First-principles data

Crystal  Space group  System  Theory  Remark  Result
model SiOCH (amorphous SiO2, methylated, Si-CH3: 2.8/nm², OH: 1.4/nm²) after the step MoCl5 + O-H* → O-MoCl4* + HCl  -  reaction MoCl4* + H2 → MoHCl3* + HCl, surface cell area 1.45 nm², p = 10 Pa  transition-state theory on rev-vdW-DF2//r2SCAN+rVV10  not checked against measurements; from a constrained structure, not a true saddle; one patch of a glass that a learned potential made; the reference surface relaxed to a lower form; the slab may have a lower form; with estimated vibrations  log₁₀ of the net reaction rate per surface site (s⁻¹) at 150 °C, side reactions ignored -5.8; log₁₀ of the net reaction rate per surface site (s⁻¹) at 250 °C, side reactions ignored -4.0; log₁₀ of the net reaction rate per surface site (s⁻¹) at 350 °C, side reactions ignored -2.7; log₁₀ of the net reaction rate per surface site (s⁻¹) at 450 °C, side reactions ignored -1.7
boron carbide (B4C)  Cm  Ge incorporated on the C sublattice (Ge_C), Wyckoff 2a site with 6 B neighbours, mean distance 1.74 Å, chemical potentials set to the elemental phases  r2SCAN with HSE06 band edges  not checked against measurements  defect formation enthalpy with the Fermi energy at midgap 2.54 eV; q minimizing the formation energy E_f(q) at E_F = E_g/2 above the VBM 0.00 e
the gas-phase reaction BMe2(NEt2) → BMe(NEt2) + Me  -  -  PBE0-D3(BJ)  -  d(B-C) to the leaving ligand in the reactant 1.583 angstrom; total WMBO to the leaving ligand 1.00; relaxed force constant of the cleaved bond, before cleavage 347 N/m; atoms-in-molecules (AIM) charge on the leaving ligand in the reactant -0.67 e; vertical bond dissociation energy, electronic energy only 481 kJ mol⁻¹
gaseous Al(NMe3)  -  name: (trimethylamine)aluminium  r2SCAN-D4//ωB97X-D3(BJ)  not checked against measurements  ionisation energy (vertical) 4.87 eV; adiabatic ionization energy 4.80 eV
gaseous InMe3(NHMe2)  -  name: (dimethylamine)trimethylindium  B2GP-PLYP-D3(BJ)//ωB97X-D3(BJ)  not checked against measurements  ionisation energy (vertical) 8.28 eV; adiabatic ionization energy 7.28 eV
silicon-I  -  H–Pd defect pair (H_i–Pd_Si), charge 0, spin 1/2, about C1 symmetry, nucleus: Si with 4 Si at 2.35 to 2.37 Å, 5.89 Å from the atom with the most spin  hybrid DFT (HSE06)  the isotropic part lacks core polarization  ²⁹Si HFC A_xx (principal value of smallest magnitude) -16.2 MHz; intermediate-magnitude principal value of the ²⁹Si hyperfine tensor -16.8 MHz; largest-magnitude principal component of A(²⁹Si) -27.3 MHz
TaCoSi  Pnma  at the r2SCAN equilibrium geometry, lattice constants ordered b < a < c  hybrid DFT (HSE06)  -  mean Fermi velocity v_F 3.45 ×10⁵ m/s
amorphous In-Ga-Zn oxide (In:Ga:Zn = 2:1:1)  -  O atom (bonded to 2 In and 1 Ga at 1.88 to 2.20 Å), defect-free, quenched sample 1  DFT (r2SCAN)  such values missed their lab check; a learned potential made the glass  C_Q(¹⁷O) 5.16 MHz; electric field gradient asymmetry parameter 0.24
hydrogenated amorphous silicon carbide (SiC:H) with 42% H (modelled as Si40C44H60)  -  one NH3 molecule, at one cell's bottleneck, centred 1.47 Å from the nearest atom of the undisturbed glass, closest contact H to H 1.69 Å  rev-vdW-DF2 on r2SCAN+rVV10 geometries  not checked against measurements; the glass is a bond-switching model; a lower path may be missing  activation energy for permeation, from the gas phase to the top of the easiest path through the glass 1.01 eV; diffusion barrier (highest point on the lowest-barrier path through the glass, relative to the lowest-energy site) 1.24 eV
hydroxylated hexagonal La2O3(0001) at a coverage of 10.0 OH per nm²  -  reaction O-Hf(NMe2)3* + H2O → O-Hf(NMe2)2(OH)* + HNMe2 (co-reactant's ligand exchange; following O-H* + Hf(NMe2)4 → O-Hf(NMe2)3* + HNMe2; the grafted Hf is bonded to one O and two OH of the surface), 1.20 nm² supercell  ωB97M-V//r2SCAN+rVV10  r2SCAN+rVV10 missed its lab check on barriers; a higher saddle may lie on the way; the saddle covers only a later part of the step  activation energy relative to the initial point of the path 0.48 eV; energy of the transition state above the separated reactants -0.72 eV; E_b,rev referenced to the adsorbed products 0.05 eV; overall activation energy, largest rise from any state to a later one, with desorption included 0.53 eV
Si4O5N2 on Si(001)  -  Si dangling bond (backed by three Si, a model of the Pb1 centre) with added F near the interface, distance from interface 2 into the Si: 1.1 Å  HISS  one site in one model; shallow levels aren't counted; a lower structure may be missing  stable charge state throughout the Si band gap 0.00 e
Li2PdIn  F-43m  -  DFT (PBEsol)  not checked against measurements  electron-phonon coupling constant λ 0.371; λ_tr 0.379; logarithmically averaged phonon energy ħω_log 11.6 meV